DFT results

We ran PBEsol on the (100) surface of MnP-type NiSi (Pnma) (12.7 Å film) and found that its vacuum work function is 4.87 eV. As measured, NiSi (Pnma) has a work function of 4.82 eV.
We ran r2SCAN on a (10-10)-oriented surface of PdCo2Si6 (P-3m1) (13.1 Å thick) and found that its vacuum work function is 4.95 eV.
When a (0 1 0)-oriented surface of ordered W0.5Mo0.5Si2 (P21/m) (4.5 Å thick) is calculated with rSCAN, the vacuum work function is 4.48 eV.
We ran PBE on a sheet of TaMoS4 (C2/m) (1 layer) and found that its vacuum work function is 5.97 eV.
When the (0001) surface of HfSn2 (P6222) (12.6 Å film) is calculated with PBEsol, the vacuum work function is 4.06 eV.
When a (1 0 0)-oriented surface of FeTeSe (Pmn21) (5.6 Å thick) is calculated with PBEsol (remark: doubtful), the vacuum work function is 4.82 eV.
We ran PBE+D3(BJ) on a two-dimensional structure of Cu2Sb2Se5 (P-3m1) (thickness 1 layer) and found that its vacuum work function is 4.88 eV.
We ran PBEsol on a (11-20)-oriented surface of AgCuAl2 (R3m) (7.2 Å thick) and found that its vacuum work function is 4.08 eV.